Task: estimate the HSE06 result for a substitutional sulfur impurity complexed with a substitutional boron impurity in diamond cubic silicon in Fd3̄m, No. 227 (charge 0, spin 1/2, about C3v symmetry, nucleus: Si with 4 Si at 2.35 to 2.36 Å, 5.58 Å from the atom with the most spin, mean of 3 alike) (remark: probably depends on the cell's size; the isotropic part lacks core polarization).
Answer: ²⁹Si A-tensor principal component of least magnitude -26.3 MHz, intermediate-magnitude principal value of the ²⁹Si hyperfine tensor -26.4 MHz and largest-magnitude principal component of A(²⁹Si) -29.4 MHz